Sn3AsTeSe (P21/m, No. 11) by r2SCAN+rVV10 => N(EF) 0.36 per eV per atom
BaCdOS (P63mc, No. 186) by r²SCAN => bulk modulus 56 GPa
K7(P6O18)(NO3)·H2O (P1, No. 1) by r²SCAN => B/G 1.96, longitudinal sound velocity vL 4.39 km/s, transverse acoustic velocity 2.42 km/s, average elastic wave velocity vm 2.69 km/s, characteristic Debye temperature Θ 328 K, κ_min 0.86 W/m·K
C28H34N4 (P-1, No. 2) by r2SCAN+rVV10 => distance between the nearest carbon and hydrogen atoms 1.08 Å, distance between the nearest carbon and nitrogen atoms 1.32 Å, shortest C–C distance 1.37 Å
SrCaMgBi2 (Cmc21) by r2SCAN+rVV10 => Ca quadrupolar coupling magnitude 1.22 MHz, highest NQR transition frequency for Ca 0.261 MHz, Vzz(Mg) 0.92 ×10²¹ V/m², asymmetry parameter of the electric field gradient at Mg 0.63, Mg quadrupolar coupling magnitude 4.42 MHz, highest NQR transition frequency for Mg 1.24 MHz
AgBiTe2 (Pnma) by r2SCAN+rVV10 => distance between the nearest silver and tellurium atoms 2.73 Å, distance between the nearest bismuth and tellurium atoms 2.98 Å
ZrCu6Zn6 (Immm, No. 71) by r²SCAN => average net Bader charge per Zr atom 1.58 e, average net Bader charge per Cu atom -0.28 e, average net Bader charge per Zn atom 0.01 e
Sr2Cu3O4I2 (I4/mmm, No. 139) by r²SCAN => O local moment 0.08 Bohr magnetons
Mg3Fe2O5 (P-1, No. 2) by r2SCAN + SOC => MAE per unit volume 0.20 MJ/m³, anisotropy energy E_ani 0.061 meV per magnetic atom
Rb2HfCl4F2 (C2/m) by r2SCAN+rVV10 => distance between the nearest hafnium and fluorine atoms 1.97 Å, distance between the nearest hafnium and chlorine atoms 2.47 Å, distance between the nearest rubidium and fluorine atoms 2.81 Å
La2Mg3Ag2 (C2/m, No. 12) by r²SCAN => ΔHf -0.19 eV per atom
Mn3Cr3Ti2O16 (P1, No. 1) by r2SCAN+U => calculated direct band gap 0.73 eV